Formula; Space group; System; Functional; Remark; Result
alpha-quartz silicon dioxide; P3₂21; interstitial lithium neighboring germanium replacing silicon, charge +1, atom: Ge with 4 O at 1.72 to 1.77 Å, part of the defect; DFT-r2SCAN; -; ground-state q_Bader(Ge) 2.58 e
uncoated RuO₂(110) substrate; -; ordered monolayer of the carboxylic acid C5H10O2 (R-COOH → RCOO* + H*, R = butyl, H* on a surface anion), areal density 5.1 nm⁻², 2-molecule supercell; r2SCAN+rVV10 on rev-vdW-DF2 geometries; "this kind of calculation missed its lab check; r2SCAN+rVV10's magnetism here may be an artefact; such changes were mostly too negative; not every molecule is bonded to the surface; protons moved, so the layer isn't quite the equation's product; without spin, though the layer may be magnetic"; Φ_coated − Φ_uncoated -1.26 eV